Computed values

* Cs3SrCr2Cl9 in C2: r2SCAN+U+rVV10 net magnetization 0.53 μ_B/atom
* Sr3Mg2Zn2 in Pbcm: r2SCAN average Sr Bader charge 1.20 e, average Mg Bader charge 0.51 e, average Zn Bader charge -2.30 e
* Nb₅Sb₄ in I4/m, No. 87: r2SCAN elastic stiffness C11 139 GPa, elastic stiffness C12 107 GPa, elastic stiffness C13 59.9 GPa, elastic stiffness C33 172 GPa, elastic stiffness C44 78.6 GPa, elastic stiffness C66 69.1 GPa
* Mg3PdAg2 in P-3m1: r2SCAN imaginary part of the dielectric constant due to interband transitions at 0.5 eV 30, imaginary part of the dielectric constant due to interband transitions at 0.75 eV 25, imaginary part of the dielectric constant due to interband transitions at 1 eV 8.0, imaginary part of the dielectric constant due to interband transitions at 1.25 eV 4.3, imaginary part of the dielectric constant due to interband transitions at 1.5 eV 3.3, imaginary part of the dielectric constant due to interband transitions at 2 eV 6.2
* RuIr₂Cu in P4/mmm, No. 123: r2SCAN unscreened intraband plasma energy 7.08 eV, unscreened plasma energy (minimum over polarisation directions) 5.95 eV, plasmonic quality factor −ε1/ε2 at 633 nm 0.52, solar absorptance of an opaque sample 23 %, luminous transmittance of a 10 nm thick film 10 %, width of the photon-energy range with hyperbolic dispersion 0.00 eV
* C₁₀H₁₂O₃ in P-1, No. 2: r2SCAN+rVV10 ΔE(VB1–VB2) 0.09 eV
* SnIrSe4 in C2/m: r2SCAN+rVV10 Ir–Se nearest-neighbor distance 2.48 Å, Sn–Se nearest-neighbor distance 2.70 Å
* Pd3Pt2Ga2 in C2/m: r2SCAN N_4d(EF) of Pd in states/(eV·Pd atom) 0.42, N_5d(EF) of Pt in states/(eV·Pt atom) 0.38, N_4s(EF) of Ga in states/(eV·Ga atom) 0.070, N_4p(EF) of Ga in states/(eV·Ga atom) 0.30
* Nb₂Ru₃Ga in P4/mmm, No. 123: r2SCAN magnitude of the Ga quadrupole coupling constant 17.1 MHz, max. NQR freq. (Ga) 8.53 MHz
* C₁₄H₁₆N₁₄Zn in C2/m, No. 12: r2SCAN+rVV10 elastic stiffness C44 2.1 GPa, elastic stiffness C55 5.5 GPa, elastic stiffness C66 1.5 GPa, elastic stiffness C15 -0.9 GPa, elastic stiffness C25 2.9 GPa, elastic stiffness C35 -2.2 GPa
* Sc₆Ti₇Ni₁₆ in Fm-3m, No. 225: r2SCAN electric field gradient Vzz at Sc 0.98 ×10²¹ V/m², electric field gradient asymmetry η at the scandium nucleus 0.00, magnitude of the Sc quadrupole coupling constant 5.21 MHz, max. NQR freq. (Sc) 1.12 MHz
* CuZnPdF₆ in P-31c, No. 163: r2SCAN first-order pressure coefficient of the electronic gap -17.6 meV/GPa, calculated volume deformation potential of the band gap aV 1.66 eV, calculated volume deformation potential of the minimum direct band gap 1.63 eV, relative change in magnetic moment per unit volumetric strain, (dM/M)/(dV/V) 0.07, inverse volume compressibility 94.6 GPa